According to PET-OMAD-S+D3(BJ) (machine-learned potential), wurtzstannite Cu2HgGeS4 has a formation energy of -0.39 eV per atom.

According to DD-r²SCANH, In incorporated on the Se sublattice (In_{Se}) in SeO2 (space group P2_12_12_1) (1 out of 8) has a calculated gap between filled and empty levels of 2.710 eV, a net spin moment of the cell of 1 μB and a largest spin moment on one atom of 0.251 μB.

At the DFT (PBEsol) level, a GaAl3N2P2(0 1 0) slab (space group Cm) (film thickness 5.2 Å) shows a calculated smallest direct gap of 1.445 eV.

According to PBEsol+DMFT, a neutral Ag monovacancy (V_{Ag}) (14-fold site) in Pd4Ag3Te (space group I4/mmm) (supercell size: 32 atoms) has a largest lasting moment of a d shell in the paramagnet of 0.023 μB and a largest instantaneous moment of a d shell of 0.625 μB.

At the HSE06 hybrid DFT level, Bi incorporated on the S sublattice (Bi_{S}) in MgCd5STe5 (space group P3m1) (1 out of 4) shows a calculated gap between filled and empty levels of 0.603 eV, a net spin moment of the cell of 1 μB and a largest spin moment on one atom of 0.297 μB.

According to HSE06 hybrid DFT, a slab model of the (11-20) surface of NiF3 (thickness ~10 Å, Cl replacing the outermost F atoms) has an electron affinity of 6.56 eV.

According to r²SCAN+SOC, Te incorporated on the P sublattice (Te_{P}) in Ni8In2P (space group P4/mmm) (1 out of 4) has a density of states within about 0.4 eV of the Fermi level of 0.783 states/eV per atom.

According to r2SCAN meta-GGA, a SnGe4Si(1 0 0) slab (space group I-4m2) (slab thickness 6.1 Å, H-passivated) has an ionization potential of 4.60 eV.

At the r²SCAN+D3(BJ)-ATM level, cubic HfV2O7 (space group Pa-3) shows a calculated widest gap near the Fermi level of 3.137 eV and a calculated gap between filled and empty levels of 3.137 eV.

At the HSE06 hybrid DFT level, the (001) surface of NaIBr3 (space group P-1) (16.1 Å film) shows a calculated smallest direct gap of 2.708 eV.

According to BEEF-vdW, Cu3Zn (space group P6_3/mmc) (remark: doubtful: it includes the strain energy of another functional's geometry) has a formation energy of -0.04 eV per atom. Measurements on Cu3Zn (phase not stated) find a formation enthalpy of -30.1 kJ/mol (298 K).

According to r²SCAN+SOC, HfPtGa6 (space group R-3m) has a density of states within about 0.4 eV of the Fermi level of 0.289 states/eV per atom.

At the HSE06 hybrid DFT level, Cu4Mg2SiGeSe7S (space group Pm) shows a volume of 22.0 Å³ per atom.

According to r2SCAN meta-GGA, the (100) surface of CsNa2CuS2 (space group I4/mmm) (9.9 Å film) (remark: doubtful: it includes the strain energy of another functional's geometry) has a surface energy of 0.39 J/m².

At the DFT (PBEsol) level, F incorporated on the H sublattice (F_{H}) in a sheet of LuHCl (1 out of 8) (remark: doubtful) shows a work function of 3.40 eV.

According to r2SCAN meta-GGA, Pd2Ag2Al (space group I4/mmm) has a density of states within about 0.2 eV of the Fermi level of 0.250 states/eV per atom.

At the HSE06 hybrid DFT level, Ba2EuCu6Al3 (space group C2/m) shows a formation energy of -0.22 eV per atom.

At the PET-MAD-S 1.6 (machine-learned potential) level, a neutral Pt monovacancy (V_{Pt}) (site 4 of 4) in HfPt4Se9Te (space group P3m1) (45-atom supercell, elemental reference states) (remark: doubtful: it includes the strain energy of another functional's geometry) shows a formation energy of 3.95 eV.

At the HSE06 hybrid DFT level, a neutral In vacancy (site 3 of 3) in Ca2RhIn8 (space group P4/mmm) (33-atom cell) shows a density of states within about 0.4 eV of the Fermi level of 0.351 states/eV per atom.

According to DFT (PBEsol), the (001) surface of W2Mo (space group Cmcm) (6.7 Å film) has a work function of 4.90 eV.

At the HISS level, a neutral Cu-on-Sn antisite in a sheet of Cu2SnBr6 (36-atom cell) (remark: doubtful) shows an ionization potential of 7.08 eV.

At the HISS level, the (100) surface of VAlO3 (space group P21/m) (14.7 Å film) (remark: not the ground state) shows a net magnetic moment of 0.40 μB per atom.

At the HSE06 hybrid DFT level, the (100) surface of Cu2InSn (space group Pmmn) (8.2 Å film) (remark: doubtful: it includes the strain energy of another functional's geometry) shows a surface energy of 0.87 J/m².

According to DFT (PBEsol), Mg6InGa5 (space group C2/m) has a bulk modulus of 50 GPa.

At the r2SCAN meta-GGA level, an ultrathin sheet of Bi2Sb2S3Se3 (remark: doubtful) shows an electron affinity of 4.47 eV.

At the DFT (PBEsol) level, Ni incorporated on the Mg sublattice (Ni_{Mg}) in wolframite-type MgWO4 (1 out of 8) shows a substitution energy of 4.77 eV.

According to MACE-MPA-0 (machine-learned potential), a neutral Zr monovacancy (v_{Zr}) in ZrV4Mo (space group F-43m) (24-atom supercell, elemental reference states) has a formation energy of 3.97 eV.

According to r²SCAN+rVV10, Ag incorporated on the Hg sublattice (Ag_{Hg}) in Mg3HgZn2Te6 (space group P3m1) (1 out of 4) (remark: doubtful: the moment doesn't fit the electron count, so bands are partly filled on this k-mesh) has a net spin moment of the cell of 0.556 μB and a largest spin moment on one atom of 0.089 μB.

According to r2SCAN meta-GGA, a neutral C monovacancy (V_{C}) (next to 2 Hf and 4 Ti) in Ti3Hf2C2N3 (space group Imm2) (supercell size: 50 atoms) has a density of states within about 0.4 eV of the Fermi level of 0.337 states/eV per atom.

At the optPBE-vdW level, BaPdS2 (space group Cmcm) shows a formation energy of -1.39 eV per atom.

At the r²SCAN+rVV10 level, Si incorporated on the P sublattice (Si_{P}) in CaCu4P2 (space group R-3m) (1 out of 8) shows a density of states within about 0.4 eV of the Fermi level of 0.212 states/eV per atom.

At the HSE06 hybrid DFT level, Te incorporated on the As sublattice (Te_{As}) in Sr2Cr3As2O2 (space group C2) (1 out of 8) shows a density of states within about 0.4 eV of the Fermi level of 0.231 states/eV per atom, a spin polarisation near the Fermi level of 24.88 %, a net spin moment of the cell of 13.24 μB and a largest spin moment on one atom of 3.518 μB.